First-principles data

Q: What does rev-vdW-DF2//r2SCAN+rVV10 give for the reaction O-H* + BuCHCH2 → O-(BuCHCH2·H)* (BuCHCH2 = 1-hexene) on methyl-functionalized amorphous SiO2 (model of SiOCH) with 2.8 Si-CH3/nm² and 1.4 OH/nm² (surface cell area 1.45 nm²) (remark: r2SCAN+rVV10 missed its lab check on barriers; one patch of a glass that a learned potential made; the slab may have a lower form)?
A: The activation barrier (from the adsorbed state) is 1.76 eV and the transition-state energy (relative to the separated reactants) is 1.12 eV.

Q: What does HSE06-D3(BJ)//r2SCAN+rVV10 give for the reaction Si-H* + SiHCl3 → Si-Cl* + SiH2Cl2 (ligand's swap with surface hydrogen) on H:Si(100)-2×1 with both atoms of every dimer singly terminated (cell area 1.18 nm²) (remark: not checked against measurements)?
A: The activation barrier (from the adsorbed state) is 1.59 eV, the transition-state energy (relative to the separated reactants) is 1.12 eV, the reverse barrier (from the adsorbed products) is 1.51 eV and the overall barrier (largest rise from any state to a later one, desorption included) is 1.59 eV.